DFT results

r2SCAN+rVV10 run on wurtzite GaN alloyed with Ca and Zr at 16.7% and 16.7% of the cation sites, respectively, (0001) film, -2% biaxial strain, one Ga32Ca8Zr8N48 SQS (remark: not checked against measurements) finished: electromechanical coupling kt² = 2.8 %